First-principles data

Calculations on ordered Sc1.5Ga0.5N in P63/mmc, no. 194 with phonons alone in PBEsol, at 300 K yield an electron λ_mfp(300 K) of 6.7 nm.